Ba5Nb4O15 [P-3m1] was studied in EV93, where its calculated largest eigenvalue gap in the neighborhood of the Fermi level equals 2.973 eV and its calculated gap between the highest occupied and lowest unoccupied levels equals 2.973 eV. When Ba5Nb4O15 (P-3m1) is measured, the band gap is 3.85 eV (layered perovskite).

Within RPA@r2SCAN, MgCdAgCu [F222] (remark: doubtful: the cell and its end members may not have kept one structure) is found to have a mixing enthalpy with respect to I4/mmm MgAg2Cu and I4/mmm MgCd2Cu of -23.13 meV per atom.

Rb2NaCuF6 [Fm-3m] was studied in PBEsol+U+D3, where its largest local magnetic moment (spin contribution) equals 1.123 μ_B.

Within PBEsol, a (101)-oriented tetragonal Ge2NbNi surface [#129] (t_film = 10.1 Å) is found to have a mean nearest-neighbour (NN) spacing of 2.476 Å, a separation of the film's two opposite outermost atomic planes of 9.558 Å and a minimum interatomic distance of 2.276 Å.